Computed values

## clean Nb(100), recoil ejection of Nb from the surface, outermost Nb atom (9 Nb–Nb bonds to the surface) given a recoil energy of 7.7 eV along the outward normal, 0.87 nm² cell, 0 K, single trajectory
r2SCAN molecular dynamics results
kinetic energy of the niobium atom's motion normal to the surface at 14.4 fs into the trajectory: 6.94 eV
kinetic energy of the niobium atom's motion normal to the surface at 26.64 fs into the trajectory: 5.84 eV
kinetic energy of the niobium atom's motion normal to the surface at 43.04 fs into the trajectory: 4.42 eV
kinetic energy of the niobium atom's motion normal to the surface at 62.16 fs into the trajectory: 3.13 eV
kinetic energy of the niobium atom's motion normal to the surface at 80.99 fs into the trajectory: 2.25 eV
kinetic energy of the niobium atom's motion normal to the surface at 108.39 fs into the trajectory: 1.45 eV